Compound & Case & Functional & Remark & Result \\
\hline
an O vacancy in amorphous In-Zn oxide (In:Zn = 1:1) & 162-atom sample no. 6 & HISS + transition-state theory with r2SCAN prefactors & a learned potential made the glass; not checked against measurements & activation energy of the defect's diffusivity (charge +2, 100 to 400 °C) 1.38 eV; log10 of the diffusivity's Arrhenius prefactor in cm²/s (charge +2, 100 to 400 °C) -0.8 \\
a-In-Ga-O (In:Ga = 2:1) containing an H_i defect & 180-atom supercell, sample 3 & HSE06 (relaxed in HSE06) + transition-state theory with r2SCAN prefactors & a learned potential made the glass; the activation energy is too high, to judge by measurements & activation energy of the defect's diffusivity (charge +1, 100 to 400 °C) 1.28 eV; log10 of the diffusivity's Arrhenius prefactor in cm²/s (charge +1, 100 to 400 °C) -1.3 \\
interstitial H in amorphous In-Sn-Zn-O with an In:Sn:Zn atomic ratio of 3:1:2 & 145-atom supercell, sample 2 & r2SCAN + transition-state theory & a learned potential made the glass; the activation energy is too high, to judge by measurements on In-Ga-Zn oxides & activation energy of the defect's diffusivity (charge +1, 100 to 400 °C) 0.97 eV; log10 of the diffusivity's Arrhenius prefactor in cm²/s (charge +1, 100 to 400 °C) -2.2 \\
interstitial H in amorphous In-W oxide (In:W = 14:1) & 156-atom sample no. 5 & DD-PBE0 + transition-state theory with r2SCAN prefactors & a learned potential made the glass; the activation energy is too high, to judge by measurements on In-Ga-Zn oxides & activation energy of the defect's diffusivity (charge +1, 100 to 400 °C) 1.40 eV; log10 of the diffusivity's Arrhenius prefactor in cm²/s (charge +1, 100 to 400 °C) -0.9 \\
a-In-Sn-O (In:Sn = 9:1) containing an H_i defect & 153-atom supercell, sample 6 & DD-PBE0 + transition-state theory with r2SCAN prefactors & a learned potential made the glass; the activation energy is too high, to judge by measurements on In-Ga-Zn oxides & activation energy of the defect's diffusivity (charge +1, 100 to 400 °C) 1.41 eV; log10 of the diffusivity's Arrhenius prefactor in cm²/s (charge +1, 100 to 400 °C) -1.0 \\
interstitial H in amorphous In-Ga-Mg-O with an In:Ga:Mg atomic ratio of 1:1:1 & 154-atom supercell, sample 2 & r2SCAN + transition-state theory & a learned potential made the glass; the activation energy is too high, to judge by measurements on In-Ga-Zn oxides & activation energy of the defect's diffusivity (charge +1, 100 to 400 °C) 0.91 eV; log10 of the diffusivity's Arrhenius prefactor in cm²/s (charge +1, 100 to 400 °C) -3.3 \\
interstitial H in amorphous In-Sn-Zn-O with an In:Sn:Zn atomic ratio of 4:1:1 & 150-atom supercell, sample 6 & HSE06 + transition-state theory with r2SCAN prefactors & a learned potential made the glass; the activation energy is too high, to judge by measurements on In-Ga-Zn oxides & activation energy of the defect's diffusivity (charge +1, 100 to 400 °C) 1.40 eV; log10 of the diffusivity's Arrhenius prefactor in cm²/s (charge +1, 100 to 400 °C) -1.2 \\
interstitial H in amorphous Sn-Zn oxide (Sn:Zn = 1:1) & 155-atom sample no. 2 & HSE06 (relaxed in HSE06) + transition-state theory with r2SCAN prefactors & a learned potential made the glass; the activation energy is too high, to judge by measurements on In-Ga-Zn oxides & activation energy of the defect's diffusivity (charge +1, 100 to 400 °C) 1.11 eV; log10 of the diffusivity's Arrhenius prefactor in cm²/s (charge +1, 100 to 400 °C) -2.1 \\
oxygen vacancy in amorphous indium–gallium–zinc oxide (In:Ga:Zn atomic ratio 1:1:2) & 162-atom supercell, sample 4 & DD-PBE0 + transition-state theory with r2SCAN prefactors & a learned potential made the glass; not checked against measurements; corrected for the glass's own relaxation & activation energy of the defect's diffusivity (charge +2, 100 to 400 °C) 1.18 eV; log10 of the diffusivity's Arrhenius prefactor in cm²/s (charge +2, 100 to 400 °C) -2.1 \\
oxygen vacancy in amorphous indium–gallium–zinc oxide (In:Ga:Zn atomic ratio 1:2:1) & 171-atom supercell, sample 3 & HISS + transition-state theory with r2SCAN prefactors & a learned potential made the glass; not checked against measurements; corrected for the glass's own relaxation & activation energy of the defect's diffusivity (charge +2, 100 to 400 °C) 1.45 eV; log10 of the diffusivity's Arrhenius prefactor in cm²/s (charge +2, 100 to 400 °C) -3.2 \\
interstitial H in amorphous In-Al-Zn-O with an In:Al:Zn atomic ratio of 3:1:2 & 154-atom supercell, sample 2 & HSE06 + transition-state theory with r2SCAN prefactors & a learned potential made the glass; the activation energy is too high, to judge by measurements on In-Ga-Zn oxides & activation energy of the defect's diffusivity (charge +1, 100 to 400 °C) 1.32 eV; log10 of the diffusivity's Arrhenius prefactor in cm²/s (charge +1, 100 to 400 °C) -1.1 \\
interstitial H in amorphous InGaZnO4 (cooled at 3 K/ps) & 168-atom sample no. 6 & r2SCAN + transition-state theory & a learned potential made the glass; the activation energy is too high, to judge by measurements & activation energy of the defect's diffusivity (charge +1, 100 to 400 °C) 1.28 eV; log10 of the diffusivity's Arrhenius prefactor in cm²/s (charge +1, 100 to 400 °C) -1.3 \\